Calculated properties

VNbC (R3m) by optB88-vdW -> density of states within about 0.2 eV of the Fermi level 0.902 states/eV per atom, mean Fermi velocity 2.599 10⁵ m/s
rutile-type IrO$_2$ by SCAN -> density of states within about 0.2 eV of the Fermi level 0.472 states/eV per atom
Ti$_3$Ir$_2$NiSi$_3$ (P$\bar{6}$2m, no. 189) by DFT (PBEsol) -> density of states within about 0.2 eV of the Fermi level 0.876 states/eV per atom, shear modulus (Hill average) 78.16 GPa, Young's modulus (Hill average) 208.9 GPa, elastic constant C11 328.2 GPa, elastic constant C12 202.6 GPa, elastic constant C13 144.9 GPa
Sn$_2$As$_2$Te$_5$ (Cm, no. 8) by DFT-LDA (remark: doubtful) -> density of states within about 0.2 eV of the Fermi level 0.214 states/eV per atom
In$_3$Ir$_2$Ag (P4/mmm, no. 123), with the lattice vectors of Cd$_3$Ir$_2$Ag by DFT-LDA -> density of states within about 0.2 eV of the Fermi level 0.506 states/eV per atom
ZrIr$_2$As$_2$ (I4/mmm, no. 139), with the lattice vectors of ZrCo$_2$As$_2$ by DFT (PBEsol) -> density of states within about 0.2 eV of the Fermi level 0.632 states/eV per atom
Au3PS4 (P-43m) by r2SCAN meta-GGA -> density of states within about 0.2 eV of the Fermi level 0.090 states/eV per atom
TaNi$_5$ (F$\bar{4}$3m, no. 216), under uniaxial strain of +2.4% in the [111] direction by HSEsol -> density of states within about 0.2 eV of the Fermi level 0.436 states/eV per atom, energy relative to the unstrained cell 4.858 meV/atom, uniaxial stress, positive in tension 6.627 GPa